Simulation summary

| Crystal | Functional | Hirshfeld charge on the Sc in the first product [e] | Ge-Cl distance (new bond in the second product) [Å] | Ge-Cl Mayer bond order (new bond in the second product) | Hirshfeld charge on the Ge in the second product [e] |
|---|---|---|---|---|---|
| ScCl₂ + GeH₃Cl abstraction channel of the gas-phase ScCl₃ + GeH₃ reaction | ωB97X-D3(BJ) | 0.66 | 2.15 | 1.01 | 0.33 |